DFT results

AgBi2F8 (space group C2/m) was studied in optB88-vdW, where its density of electronic states g(E) within roughly 0.4 eV on either side of the Fermi level equals 0.333 states/eV per atom.
orthorhombic Hf2Ru6Sc3Ta (space group Cmmm) was studied in SevenNet-l3i5 (machine-learned potential) (remark: without LO-TO splitting), where its highest Γ-point phonon frequency equals 278 1/cm.
Within SG4, trigonal Hg5PbS2Te4 (space group P3m1) is found to have a cell volume per atom of 32.8 A^3/atom.
orthorhombic As2FeHf4Zr2 (space group Amm2) (-3% [010] uniaxial strain) was studied in r²SCAN+SOC, where its calculated band-gap energy equals 0.00 eV.
triclinic C28H26Ge2 (space group P-1) was studied in r²SCAN+D3(BJ), where its ΔE_f equals 0.01 eV per atom.
tetragonal Ba2NiP2 (space group I4/mmm) was studied in optB88-vdW (remark: doubtful: it includes the strain energy of another functional's geometry), where its ΔE_f equals -0.76 eV per atom.
Within HSE06, monoclinic As5B6Sb (space group Pm) (-3% (100) biaxial strain) is found to have a cell parameter a of 6.006 Å, a b of 3.325 Å, a c-axis length of 8.149 Å, a density of 5.727 g/cc, a mean nearest-neighbour distance of 2.032 Å and a distance from arsenic to the closest atom in its first coordination shell of 2.007 Å.
Sn2Hg2SSeTe2 (space group R3m) was studied in r²SCAN (remark: doubtful: it includes the strain energy of another functional's geometry), where its ΔE_f equals -0.19 eV per atom.
Within r²SCAN+D3(BJ), monoclinic C6H8O2 (space group C2/c) is found to have a calculated lowest direct bandgap of 2.919 eV.
Within CHGNet 0.3.0+D3(BJ) (machine-learned potential), MgZnSSe (space group R3m) (-2% biaxial strain in the (10-10) plane) is found to have a ΔE vs. the undeformed cell of 2.445 meV/atom and a mean biaxial stress (tension positive) of -0.776 GPa.
rhombohedral COSe (space group R3m) (+4.5% (10-10) biaxial strain, out-of-plane dimension fixed) was studied in HSE06+D3, where its calculated band-gap energy equals 5.44 eV.
Within HSE06+D3(BJ), monoclinic ReSe4V (space group Cm) (pressurized to 2 GPa) is found to have a calculated band-gap energy of 0.00 eV.